(11-20) Sc2CO surface in P-6m2, 3.8 Å film by PBE → ionization energy 2.77 eV
orthorhombic Sb2S3, two-dimensional (2D) nanosheet, 1 layer by r²SCAN+rVV10 → ionization energy 5.63 eV
(010) GeSc2SeTe3 surface in Imm2, 8.7 Å film by HSE06 → ionization energy 4.71 eV
Ga2AsSb in P3m1, (11-20) surface, 4.2 Å film by r2SCAN → ionization energy 5.51 eV
(001) ordered Hf0.5Ti0.5O2 surface in P2_1, 5.1 Å film by PBEsol → ionization energy 4.71 eV
(010) ordered Mg0.5Cd0.25Hg0.25Te surface in Cm, 4.7 Å film by PBE → ionization energy 5.59 eV
B2 KCl in Pm-3m, (110) surface, 13.2 Å film by r2SCAN → ionization energy 5.84 eV; vs experimental value: KCl (phase not stated): ionisation energy 8.6 eV (valence band below vacuum level, electron absorption)
Zn3S2Se in P3m1, (11-20) surface, 3.9 Å film by PBE+D3(BJ) → ionization energy 5.93 eV